Calculations on tetragonal GaNaTe2(101) surface in I4/mcm (13.0 Å slab) with r2SCAN yield an ionisation energy of 5.2 eV.